{"compound": "monoclinic ordered Hf0.75Zr0.25S2", "space_group": "#10", "method": "PBE+D3(BJ)", "volume [Å³/atom]": 22}
{"compound": "InGaSe2", "space_group": "P-6m2", "system": "-0.8% biaxial strain in the (0001) plane", "method": "PET-OMAD-S+D3(BJ) (machine-learned potential)", "volume [Å³/atom]": 25}
{"compound": "orthorhombic Cd3SeTe2", "space_group": "#44", "system": "+2.25% biaxial strain in the (001) plane, other dimensions held", "method": "PET-OMat-S+D3(BJ) (machine-learned potential)", "energy relative to the unstrained cell [meV/atom]": 8.979, "mean in-plane stress, positive in tension [GPa]": 1.850}
{"compound": "InGa3N4", "space_group": "P3m1", "system": "-2% uniaxial strain along [0001]", "method": "DFT-PBEsol", "volume [Å³/atom]": 12}